Simulation summary

SrMgPdSnGe in C2221 | r2SCAN meta-GGA | mean nearest-neighbour (NN) distance of tin for a coordination number of 5 2.776 angstrom